Computed values

crystal & symmetry & case & method & remark & electron affinity [eV] \\
\hline
barium nickel gold phosphide BaNiAuP & P4/nmm, No. 129 & (1 0 1) slab, 3.7 Å film & GAM & - & 3.96 \\
In2PSb(1 1 0) surface & I-42d, No. 122 & 6.6 Å film & HISS & - & 4.38 \\
InGaAlP3 & Cmc21 & (110) surface, 7.7 Å film & GGA-PBEsol & - & 3.80 \\
Ag2CdSiS3Se(0 1 0) surface & Cm, No. 8 & 7.8 Å film & GGA-PBEsol & - & 4.40 \\
laurionite-type SrHOI(0 1 0) surface & - & 4.2 Å film & GGA-PBEsol & - & 1.90 \\
cesium sodium vanadium oxide Cs2NaVO4 & P2_1/m, No. 11 & (0 1 0) slab, 9.2 Å film & HSE03+SOC & - & 1.35 \\
yttrium bromide YBr3 & - & neutral bromine-site vacancy (V_Br) in a sheet, 32-atom cell & HSE & doubtful: the cell's symmetry or starting geometry may have kept it from a lower structure & 3.24 \\
BeZnGe2As4(1 0 0) surface & I-4, No. 82 & 8.3 Å film & HISS & - & 4.41 \\